When scandium indium gallium nitride (ScInGaN3) (Imm2) is calculated with PBE, the density is 6.515 g/cm³, the mean distance to the nearest neighbour is 2.185 Å, the lattice constant a is 3.179 Å, the lattice constant b is 4.603 Å, the lattice constant c is 9.459 Å and the mean distance from Ga to its 6 nearest neighbours is 2.212 Å. We ran PBEsol on Fe4PdPtNi2 (P4/mmm) (1 + 1 superlattice) and found that its density is 11.02 g/cm³, its mean distance to the nearest neighbour is 2.566 Å, its lattice constant a is 3.629 Å, its lattice constant c is 7.351 Å, its mean distance from Pd to its 12 nearest neighbours is 2.576 Å and its mean distance from Pt to its 12 nearest neighbours is 2.577 Å. We ran PBEsol on indium gallium antimonide (InGaSb2) (P3m1) ((3+3) SL) and found that its density is 5.654 g/cm³, its mean distance to the nearest neighbour is 2.713 Å, its lattice constant a is 4.448 Å, its lattice constant c is 22.01 Å, its mean distance from Ga to its 4 nearest neighbours is 2.689 Å and its mean distance from In to its 4 nearest neighbours is 2.781 Å. We ran PBE on platinum nickel palladium germanide (Pt2NiPdGe4) (P2_1) ((2+2) SL) and found that its density is 10.93 g/cm³, its mean distance to the nearest neighbour is 2.468 Å, its lattice constant a is 5.686 Å, its lattice constant b is 6.134 Å, its lattice constant c is 7.373 Å and its β of the conventional cell is 90.12 °. When potassium tantalum niobium oxide (K2TaNbO6) (Pmm2) ((1+1) SL) is calculated with PBE, the density is 5.619 g/cm³, the mean distance to the nearest neighbour is 2.103 Å, the lattice constant a is 4.007 Å, the lattice constant b is 5.740 Å, the lattice constant c is 5.757 Å and the mean distance from Nb to its 6 nearest neighbours is 2.026 Å. When strontium calcium cobalt oxide (SrCaCo2O4) (P4/mmm) ((1+1) SL) is calculated with PBE, the density is 5.129 g/cm³, the mean distance to the nearest neighbour is 2.078 Å, the lattice constant a is 3.830 Å, the lattice constant c is 6.832 Å, the mean distance from Ca to its 8 nearest neighbours is 2.498 Å and the mean distance from Sr to its 8 nearest neighbours is 2.636 Å. We ran PBE on scandium tantalum oxide (ScTaO4) (Cmmm) and found that its density is 6.580 g/cm³, its mean distance to the nearest neighbour is 2.013 Å, its lattice constant a is 6.720 Å, its lattice constant b is 6.940 Å, its lattice constant c is 3.137 Å and its mean distance from Ta to its 6 nearest neighbours is 2.013 Å. When NaLiMgGeO4 (Cm) ((1+1) SL) is calculated with PBEsol, the density is 4.050 g/cm³, the mean distance to the nearest neighbour is 1.986 Å, the lattice constant a is 10.40 Å, the lattice constant b is 2.951 Å, the lattice constant c is 5.165 Å and the β of the conventional cell is 99.16 °. When HfSeS (P-3m1) ((2+2) SL) is calculated with PBE+D3(BJ), the density is 7.009 g/cm³, the mean distance to the nearest neighbour is 2.605 Å, the lattice constant a is 3.661 Å, the lattice constant c is 11.82 Å, the mean distance from Se to its 3 nearest neighbours is 2.657 Å and the mean distance from S to its 3 nearest neighbours is 2.553 Å. Experiment gives HfSeS (CdI2 type, P-3m1) a = 3.694 Å. When sodium lithium titanium oxide (NaLiTi4O6) (P-3m1) ((2+2) SL) is calculated with PBE, the density is 4.383 g/cm³, the mean distance to the nearest neighbour is 2.127 Å, the lattice constant a is 3.033 Å, the lattice constant c is 30.18 Å, the mean distance from Na to its 6 nearest neighbours is 2.383 Å and the mean distance from Li to its 6 nearest neighbours is 2.189 Å. When wolframite-type ScNbO4 (P2/c) is calculated with LDA, the density is 5.042 g/cm³, the lattice constant a is 4.762 Å, the lattice constant b is 5.580 Å, the lattice constant c is 5.005 Å, the β of the conventional cell is 91.14 ° and the mean distance from Nb to its 6 nearest neighbours is 1.980 Å. When the Ba-Ag-Au-Bi compound Ba2AgAuBi2 (P-3m1) ((2+2) SL) is calculated with PBE, the density is 8.113 g/cm³, the mean distance to the nearest neighbour is 3.160 Å, the lattice constant a is 4.996 Å, the lattice constant c is 18.89 Å, the mean distance from Ag to its 3 nearest neighbours is 2.885 Å and the mean distance from Au to its 3 nearest neighbours is 2.885 Å. We ran PBE+D3(BJ) on zirconium bromide (ZrBr4) (P2/c) and found that its density is 4.221 g/cm³, its mean distance to the nearest neighbour is 2.553 Å, its lattice constant a is 6.682 Å, its lattice constant b is 7.806 Å, its lattice constant c is 6.534 Å and its β of the conventional cell is 108.5 °. In experiments on ZrBr4 (Pa-3), the density is 3.98 g/cm³. We ran PBE on ZrNbCN (P4mm) ((4+4) SL) and found that its density is 7.406 g/cm³, its mean distance to the nearest neighbour is 2.248 Å, its lattice constant a is 3.220 Å, its lattice constant c is 18.18 Å, its mean distance from N to its 6 nearest neighbours is 2.275 Å and its mean distance from C to its 6 nearest neighbours is 2.276 Å. We ran PBE on the Hf-Ta-Ti compound Hf3Ta3Ti2 (Pmma) ((2+2) SL) and found that its density is 12.51 g/cm³, its mean distance to the nearest neighbour is 2.832 Å, its lattice constant a is 3.356 Å, its lattice constant b is 9.598 Å, its lattice constant c is 9.675 Å and its mean distance from Ta to its 8 nearest neighbours is 2.890 Å. We ran PBEsol on indium aluminum phosphide (In3AlP4) (Cm) and found that its density is 4.277 g/cm³, its mean distance to the nearest neighbour is 2.452 Å, its lattice constant a is 13.53 Å, its lattice constant b is 4.083 Å, its lattice constant c is 7.067 Å and its β of the conventional cell is 100.0 °.